crystal  space group  case  method  remark  result
bare Ru(0001)  -  TiBr4 adsorbed, 1.01 nm² cell, gas at 10 Pa  transition-state theory on r2SCAN+rVV10  the adsorbed molecule has a nearly broken bond  log10 of the equilibrium site occupancy (fraction of sites) by the intact molecule at 250 °C, neglecting reactions 0.0
argutite (GeO2)  -  interstitial H paired with a vacant Ge site, most stable geometry for each charge state  hybrid DFT (HSE06)  the supercell may bias an open shell's anisotropy; not checked against measurements  formation energy relative to the unstrained crystal at -1.5% hydrostatic volume strain, charge -2, Fermi energy at the valence band edge 138 meV; formation energy relative to the unstrained crystal at +1.5% hydrostatic volume strain, charge -2, Fermi energy at the valence band edge -156 meV; E_form(ε_biax = -2%) − E_form(ε_biax = 0), (001) plane, q = -2, EF = EV 391 meV; E_form(ε_biax = +2%) − E_form(ε_biax = 0), (001) plane, q = -2, EF = EV -437 meV; strain-induced shift in formation energy for the lowest-energy defect orientation, uniaxial stress along [100], -1% strain, q = -2, EF = E_VBM 58 meV; strain-induced shift in formation energy for the lowest-energy defect orientation, uniaxial stress along [100], +1% strain, q = -2, EF = E_VBM -58 meV
bare amorphous InGaZnO4 substrate  -  surface In atom (bonded to 4 O, and to Cl of the adsorbate; 1.1 Å below the adsorbate-free surface's top heavy atom) beside intact adsorbed AlCl3, coverage = 0.86/nm2  r2SCAN on r2SCAN+rVV10 geometries  one small patch, and a learned potential made the glass  Bader effective charge of indium in the ground state 1.84 e; net Bader charge of the core-ionized indium atom, core-hole charge included 2.27 e
anatase TiO2(101) following replacement of oxygen by chlorine on the bare surface, 5.2 O/nm² removed and 2 Cl added per O  -  reaction O(surface) + 2 HCl(g) → 2 Cl(surface) + H2O(g), 1.16 nm^2 surface supercell  r2SCAN+rVV10  not checked against measurements  average reaction energy from zero to this coverage -0.74 eV; average ΔE of reaction over the coverage range from 3.4 per nm² to the present coverage -0.34 eV
amorphous In-Zn oxide (In:Zn = 2:1)  -  Zn atom (bonded to 4 O; 3.59 Å from the defect) at an O vacancy (charge +2; the missing O was bonded to 1 In and 3 Zn; nearest metals Zn at 2.0 Å, Zn at 2.0 Å, Zn at 2.3 Å, In at 2.7 Å and In at 3.3 Å)  LAK on r2SCAN geometries  such values missed their lab check; a learned potential made the glass  ⁶⁷Zn NQCC (C_Q) 19.0 MHz
wurtzite AlN doped with 8.33% B on the cation sites  -  (0001) thin film under 0% biaxial strain, one quasirandom Al44B4N48 supercell  r2SCAN+rVV10  -  average QTAIM atomic charge of Al 2.50 e; average QTAIM atomic charge of B 2.19 e; average QTAIM atomic charge of N -2.47 e
beta-Si3N4  -  P incorporated on the Si sublattice paired with C incorporated on the Si sublattice, charge +1, Cs symmetry, local vibrational mode: the 3rd highest of 5  HSE06 at r2SCAN's lattice  -  harmonic wavenumber 1230 cm-1
amorphous SiO2 with 4.1 OH groups/nm²  -  surface O atom (bonded to Si, and to W of the adsorbate; 0.4 Å below the adsorbate-free surface's top heavy atom; one of 2 alike) beside the adsorbed product of the step O-H* + O-WF5* → (O)2WF4* + HF (earlier: WF6 binds at O-H and loses F as HF), coverage = 0.69/nm2  r2SCAN+rVV10  one small patch, and a learned potential made the glass; the surface is metastable, as it has a lower form; the product may have lower forms  r(O-Si) 1.66 Å; O(surface)-W(adsorbate) bond distance 1.88 Å
Si(100)-(2×1):H with one H on each dimer atom  -  etch step (*Ge)(*Si)(*SiH)SiF + HF(g) + H2O(g) → (*Ge)(*SiH)SiF2 + *SiH + H2O(g) (HF breaking the Si-Si back bond, with H2O as the proton's relay; Ge in place of one of the site's Si neighbours), 1.18 nm^2 surface supercell  rev-vdW-DF2//r2SCAN+rVV10  r2SCAN+rVV10 missed its lab check on barriers; a higher saddle may lie on the way; the saddle covers only a later part of the step  reaction barrier with respect to the adsorbed reactant 1.18 eV; energy of the transition state relative to the isolated reactants 0.39 eV
the gas-phase reaction CH2CHNH2 → C2H2 + NH3  -  -  r2SCAN+rVV10//PBE0-D3(BJ)  not checked against measurements  enthalpy change for the reaction at 298 K 158.5 kJ/mol
α-Al2O3(0001) slab with a fluorinated surface holding 10.2 F per nm²  -  ligand transfer F* + AlCl(CH3)2 → CH3* + AlFCl(CH3), which hands CH3 to a top Al atom (originally bonded to 2 O and 2 F), 1.37 nm^2 surface supercell  transition-state theory on ωB97M-V//r2SCAN+rVV10  r2SCAN+rVV10 missed its lab check on barriers; a higher saddle may lie on the way; the products lie above the transition state; the starting site has a lower form  log10 of the rate coefficient in s⁻¹ for crossing the activation barrier from the adsorbed state, 150 °C 4.0; log10 of the rate coefficient in s⁻¹ for crossing the activation barrier from the adsorbed state, 250 °C 5.6; log10 of the rate coefficient in s⁻¹ for crossing the activation barrier from the adsorbed state, 350 °C 6.7
AlFI2* → AlFI* + I* on Al/Rh-terminated RhAl(110)  -  -  harmonic transition-state theory on r2SCAN+rVV10//rev-vdW-DF2  the same calculation in rev-vdW-DF2 missed its lab check on barriers  log10 of the reactive sticking coefficient at 300 °C 0.0
substitutional Nb at the Si site 0.3 Å below the Ni/Si-terminated NiSi(111) surface  -  cell edges b₀ < a₀ < c₀, Nb sits off the site in the optimized structure  BEEF-vdW on rescaled rev-vdW-DF2 geometries  the same calculation in rev-vdW-DF2 missed its lab check on pure metals  formation energy of substitutional Nb on the Si site (referenced to the elemental solids) 0.93 eV; ΔE_seg (this site minus the equivalent site at 4.9 Å depth) -0.59 eV
the gas-phase protolysis SiH2Cl2 + HN(CH3)2 → SiHCl2N(CH3)2 + H2  -  -  transition-state theory with Eckart tunneling on PBE0-D3(BJ)//ωB97X-D3(BJ)  the same calculation in ωB97M-V missed its lab check on rates  log10 rate constant (cm3 molecule-1 s-1, 100 °C, high-P limit) -28.4; log10 rate constant (cm3 molecule-1 s-1, 200 °C, high-P limit) -25.6; log10 rate constant (cm3 molecule-1 s-1, 300 °C, high-P limit) -23.7; log10 rate constant (cm3 molecule-1 s-1, 400 °C, high-P limit) -22.3
HfO2 with the monoclinic P21/c structure, Dy acceptors on 18.8% of the cation sublattice, O-site vacancies (4.69%) providing charge compensation  -  unstressed, disorder represented by a single Hf26Dy6O61 quasirandom cell  DFT-LDA  not checked against measurements  average ion-clamped dielectric constant ε∞ 4.80
amorphous multicomponent oxide with In, Ga and Zn cations in a mole ratio of 2:2:1  -  In atom (bonded to 5 O; 3.20 Å from the defect) at interstitial H (charge +1; as a hydroxyl; nearest metals Ga at 2.3 Å, Ga at 2.4 Å, Ga at 2.6 Å, Zn at 2.7 Å and In at 2.7 Å)  HSE06 on r2SCAN geometries  such values missed their lab check, which had only other elements; a learned potential made the glass  ¹¹⁵In nuclear quadrupole coupling constant (C_Q) 144 MHz
V_O–H complex near the a-HfO2/a-InGaZn4O7 interface  -  0.2 Å into the a-HfO2 from interface 1  hybrid DFT (HSE06)  one site in one model; the defect moves or rebonds away from this site; a lower structure may be missing; the passivant doesn't stay bonded at the defect; includes a wider rearrangement of the stack; not checked against measurements  defect passivation energy, H2 molecule reference, mid-gap Fermi level of amorphous InGaZn4O7 (negative = energy released) -1.52 eV
pair of neutral Cl and Ru atoms in vacuum  -  lowest state found, E(AB) − E(A) − E(B)  scalar-relativistic Hartree-Fock  not checked against measurements  E_int at R = 0.25 Å 8055.5 eV; E_int at R = 0.3 Å 5332.9 eV; E_int at R = 0.35 Å 3715.3 eV; E_int at R = 0.4 Å 2591.1 eV; E_int at R = 0.45 Å 1851.1 eV; E_int at R = 0.5 Å 1361.4 eV
glassy In2O3  -  In atom (bonded to 6 O; 3.62 Å from the defect) at an O vacancy holding one H (charge +1; as H on metal; the missing O was bonded to 3 In; nearest metals In at 1.6 Å, In at 2.2 Å, In at 2.4 Å, In at 3.1 Å and In at 3.8 Å)  DFT (r2SCAN)  not checked against measurements; a learned potential made the glass; includes a lasting rearrangement of the glass; without the cell's charged background, about 0.2 eV higher per unit of positive charge; with the core hole its sign may differ  initial-state In 1s core-level shift (CLS) from the mean In binding energy in the defect-free film 0.21 eV; initial-state In 1s core-level shift (CLS) from the same atom's binding energy in the pristine structure 0.37 eV
GaN:Sc (50 cat%), layered hexagonal structure with the layers fixed flat  -  lattice-matched in plane to wurtzite (0001), biaxially strained by -3%, one SQS supercell (Ga24Sc24N48)  HSE06 on r2SCAN+rVV10 geometries  not checked against measurements  anion-aligned VBM shift from the wurtzite film 1.00 eV; conduction band minimum relative to that of the wurtzite film, aligned at the anions -0.42 eV
gaseous mmp⁺  -  singlet, rearranged, cation of: 1-methoxy-2-methyl-2-propoxyl radical  ωB97X-D3(BJ)  -  shortest carbon–hydrogen distance 1.096 Å; shortest carbon–oxygen distance 1.266 Å; shortest C-C distance 1.478 Å
diamond-cubic Ge  -  interstitial H paired with a substitutional N atom, at the measured lattice, charge 0, C3v symmetry, local vibrational mode: the highest of 4, mainly a stretch of N-H  hybrid DFT (HSE06)  rough, as the stretch pulls hard on its neighbours  vibrational wavenumber in the harmonic approximation using a cell with 64 sites and a single k point 2755 cm-1
polar orthorhombic (Pca21) ZrO2 with Gd on 6.25% of the cation sites and compensating vacancies on 1.56% of the O sites  -  (001) thin film, in-plane biaxial strain -2%, one Zr30Gd2O63 quasirandom supercell, homogeneous ferroelectric switching with the path passing through the tetragonal polymorph  DFT-LDA  the same calculation in r2SCAN+rVV10 missed its lab check; real films switch at far lower fields  intrinsic coercive field for forward switching, from the steepest slope of the energy path 11.0 MV/cm; Ec,int from the path's maximum slope, backward direction 9.7 MV/cm
wurtzite AlN  P63mc, #186  vacant N site paired with B incorporated on the Al sublattice, most stable geometry for each charge state  DFT (r2SCAN)  not checked against measurements  defect relaxation volume for q = 0 -8.5 Å3; rate of change of formation energy with (001) in-plane biaxial tensile strain at charge 0 132 meV/%; strain sensitivity of the defect formation energy under [100] uniaxial tensile stress, signed minimum over orientations (q = 0) 6 meV/%; dE_f/dε for uniaxial stress ∥ [100] (ε > 0 in tension, q = 0, max. over orientations) 131 meV/%